Computed values

amorphous MoO3 with 4.1 OH per nm² (a model of molybdenum's native oxide), carrying the product of O-H* + Ru(C6H6)(chd) → O-Ru(C6H6)(chd·H)*, H2 adsorbed, 1.46 nm² cell, gas at 10 Pa
functional: transition-state theory on optB88-vdW//r2SCAN+rVV10
remark: not checked against measurements; one patch of a glass that a learned potential made; the precursor's own reaction is doubtful
log10 of the equilibrium fractional coverage by the intact molecule at 250 °C, ignoring reactions: -7.8

bare Ru(0001) slab, tris(tert-butoxy)(hydroxy)silane adsorbed on a full inhibitor layer of butanethiol (bound by BuSH → C4H9S* + ½ H2; 5.7 per nm²), less one molecule per cell,, 1.57 nm² cell, gas at 10 Pa
functional: transition-state theory on r2SCAN+rVV10
remark: not checked against measurements; with estimated vibrations
log10 of the equilibrium fractional coverage by the intact molecule at 250 °C, ignoring reactions: -9.6

bare W(110) slab, tetrakis(dimethylamido)hafnium adsorbed on a full inhibitor layer of hexanethiol (bound by HexSH → C6H13S* + ½ H2; 6.1 per nm²), 1.48 nm² cell, gas at 10 Pa
functional: transition-state theory on optB88-vdW//r2SCAN+rVV10
remark: not checked against measurements; with estimated vibrations
log10 of the equilibrium fractional coverage by the intact molecule at 250 °C, ignoring reactions: -9.3

bare TiN(100), MoCl5 adsorbed on a full inhibitor layer of benzaldehyde (bound by benzaldehyde → benzaldehyde*; 2.2 per nm²), less one molecule per cell,, 1.78 nm² cell, gas at 10 Pa
functional: transition-state theory on rev-vdW-DF2//r2SCAN+rVV10
remark: not checked against measurements; its electronic state is in doubt; the inhibitors move aside, over an unknown barrier; with estimated vibrations
log10 of the equilibrium fractional coverage by the intact molecule at 400 °C, ignoring reactions: 0.0

a-SiO₂ (4.1 OH/nm²), tricarbonyl(trimethylenemethane)ruthenium adsorbed on a full inhibitor layer of (dimethylamino)dimethyl(octyl)silane (bound by SiMe2(nOct)(NMe2) + H* → SiC10H23* + C2H7N; 2.8 per nm²), less one molecule per cell,, 1.45 nm² cell, gas at 10 Pa
functional: transition-state theory on rev-vdW-DF2//r2SCAN+rVV10
remark: not checked against measurements; one patch of a glass that a learned potential made; the reference layer relaxed to a lower form; the slab has a lower form; with estimated vibrations
log10 of the equilibrium fractional coverage by the intact molecule at 250 °C, ignoring reactions: -8.5

a-HfO₂ (6.7 OH/nm²), tetrakis(dimethylamido)hafnium adsorbed on a full inhibitor layer of isopropanol (bound by iPrOH + OH* → C3H7O* + H2O; 5.0 per nm²), 1.19 nm² cell, gas at 10 Pa
functional: transition-state theory on HSE06-D3(BJ)//r2SCAN+rVV10
remark: not checked against measurements; one patch of a glass that a learned potential made; with estimated vibrations
log10 of the equilibrium fractional coverage by the intact molecule at 250 °C, ignoring reactions: -8.7

bare Cu(111) slab, bis(cyclopentadienyl)dimethylhafnium adsorbed on a full inhibitor layer of acetic acid (bound by AcOH → C2H3O2* + ½ H2; 6.7 per nm²), less one molecule per cell,, 1.48 nm² cell, gas at 10 Pa
functional: transition-state theory on r2SCAN+rVV10
remark: not checked against measurements; with estimated vibrations
log10 of the equilibrium fractional coverage by the intact molecule at 250 °C, ignoring reactions: -9.1

amorphous Si₃N₄, surface groups: 4.3 NH₂/nm² + 4.3 NH/nm², bis(ethylcyclopentadienyl)ruthenium adsorbed on a full inhibitor layer of phenol (bound by phenol → C6H5O* + H*; 1.7 per nm²), less one molecule per cell,, 1.16 nm² cell, gas at 10 Pa
functional: transition-state theory on HSE06-D3(BJ)//r2SCAN+rVV10
remark: not checked against measurements; one patch of a glass that a learned potential made; the slab has a lower form; with estimated vibrations
log10 of the equilibrium fractional coverage by the intact molecule at 250 °C, ignoring reactions: -2.1